Crystal; Symmetry; Case; Method; Remark; Result
amorphous In-Ga-Zn oxide (In:Ga:Zn = 5:1:6); -; "Ga atom (bonded to 5 O; 3.68 Å from the defect) at an O vacancy holding one H (charge +1; as H on metal; the missing O was bonded to 2 In and 2 Zn; nearest metals Zn at 2.0 Å, In at 2.1 Å, In at 2.1 Å, Ga at 3.7 Å and Ga at 3.7 Å)"; LAK on r2SCAN geometries; "such values missed their lab check; a learned potential made the glass; includes a lasting rearrangement of the glass"; C_Q(⁷¹Ga) 10.7 MHz
4H-SiC; #186; Ti_Si–Al_Si center, 4H polytype, charge -1, on the Si site with 4 C at 1.89 to 1.90 Å and the Si site with 4 C at 1.88 to 1.89 Å, atom: C with 2 Si at 1.84 Å, 1 Ti at 1.97 Å and 1 Al at 1.98 Å, 2.0 Å from the defect; HSE06 ΔSCF on r2SCAN geometries; such values missed their lab check; "C 1s core-level shift relative to the same site in the perfect crystal -1.37 eV; ΔE_B(C 1s) relative to the perfect-crystal C site average -1.35 eV"
tetragonal TiAl; #123; L10 structure, in shear on (110) along [1-10], other stresses relaxed; r2SCAN; run without spin, though a magnetic state lies lower at the highest stress; "shortest Ti–Al bond length at peak stress among bonds present in the unstrained crystal 2.76 angstrom; length of the longest original Ti–Al bond at the stress maximum 3.05 angstrom; shortest interatomic distance d(Ti–Ti) at the highest stress for pairs that were neighbours before straining 2.74 angstrom; length of the longest original Ti–Ti bond at the stress maximum 2.81 angstrom; shortest interatomic distance d(Al–Al) at the highest stress for pairs that were neighbours before straining 2.74 angstrom; length of the longest original Al–Al bond at the stress maximum 2.81 angstrom"
hydroxylated α-Al2O3(0001), with 15.3 bridging OH per nm²; -; reaction O-H* + SiH3Cl → O-SiH3* + HCl (first ligand exchange), 1.37 nm² cell; r2SCAN+rVV10; -; new Si-O bond length in the product 1.62 angstrom